At the r2SCAN level, a free-standing 1.58 nm diameter [100] nanowire of Al3Ti in I4/mmm (D022 structure, 48 atoms per repeat, as Al36Ti12, 300 K, current along the wire, by projection on atomic spheres) (remark: magnetic here, unlike the bulk, perhaps spuriously; functionals differ widely on its moments) shows a share of the ballistic conductance (on the undercoordinated atoms) of 50.0 %.